formula, symmetry, case, functional, remark, result
Sc3ZrPd12, #123, "Ti-on-Sc substitution (TiSc) (site 2 of 2), 1-in-6 replacement", PBEsol, -, mean density of states in a window of roughly ±0.4 eV centred on EF 0.539 states/eV per atom
Pt2NiCu5, #160, "(11-20) surface plane, 6.6 Å thick film", r²SCAN, -, magnetic moment 0.17 μB per atom
Hf3RhCo2Al3, #157, "neutral Hf vacancy (VHf), relative to the pure elements, supercell of 27 atoms", AM05, doubtful: it includes the strain energy of another functional's geometry, energy of formation 3.84 eV
TiW3, #225, "(1 1 0) surface plane, 4.4 Å thick film", PBEsol+DMFT, -, largest local d moment surviving at long times in the paramagnet 0.144 Bohr magnetons; largest instantaneous d-shell moment m_inst 1.594 Bohr magnetons; quasiparticle mass enhancement 1/Z 1.054
RhAg3Zn4, #123, "neutral Zn on the Ag site (ZnAg) (14-fold site), 32-atom host supercell", HSE06, -, mean density of states in a window of roughly ±0.4 eV centred on EF 0.212 states/eV per atom
WNi3, Pm-3n, -, SG4, -, Poisson's ratio (Hill) 0.398
SrCaHgAs2, Cmc21, "(110) surface, 12.7 Å film", MACE-MPA-0 (machine-learned potential), -, surface energy per unit area 0.77 J/m²
PdAgF4, -, "(100)-oriented slab, ~11 Å thick ({110} of the parent tetragonal lattice), outermost F replaced by Cl", HSE03, -, calculated energy band gap 0.00 eV